According to r2SCAN, the (112) surface of LaPd<sub>2</sub>GaSi in #129 has an E<sub>vac</sub> − E<sub>F</sub> of 3.80 eV.

At the r2SCAN level, the (001) surface of Gd<sub>4</sub>Ni<sub>3</sub>C<sub>5</sub> in #12 (remark: on (001), next to Gd and Ni) shows a DFT-r2SCAN energy of side-by-side H<sub>2</sub> dissociation products of -1.40 eV.